Simulation summary

[optB88-vdW//rev-vdW-DF2] B–F bond scission in adsorbed BF on Mo(321) with a B precoverage of 23.4 × 10^14 cm⁻², periodic surface cell of 1.11 square nanometres (remark: the same calculation in rev-vdW-DF2 missed its lab check on clean surfaces' barriers; the surface itself rearranges; the layer rearranges into a lower form than its reference; the layer has a lower arrangement that the search missed): ETS − E(separately adsorbed products) = 0.68 eV
[r2SCAN+rVV10//rev-vdW-DF2] the reaction RuCl2(CO)2* → RuCl2(CO)* + CO* on Ru(0001) precovered with 5.9 N per nm², 1.02 nm² cell (remark: the same calculation in rev-vdW-DF2 missed its lab check on clean surfaces' barriers; the layer rearranges into a higher form than its reference, and a lower one may exist; the barrier may be too high, as the path starts above the reactants' lowest state; the saddle has no imaginary mode on a rigid slab): ETS − E(separately adsorbed products) = 1.36 eV